Calculated properties

formula & symmetry & theory & result \\
\hline
Sr10RhRu4O20 & I4/m, No. 87 & r2SCAN & magnetic moment 0.26 μB/atom \\
Tl2MgV3F12 & C2/m, No. 12 & HSE06 & calculated gap of one spin 6.79 eV \\
LaYTi & P4/nmm, No. 129 & r2SCAN & magnetisation 0.089 T; spin polarisation at Fermi level -27 % \\
Hf2Zr3TaN6 & C2/m, No. 12 & r2SCAN & nearest neighbours (Hf–N) 2.23 Å; nearest neighbours (Ta–N) 2.24 Å; nearest neighbours (Zr–N) 2.29 Å \\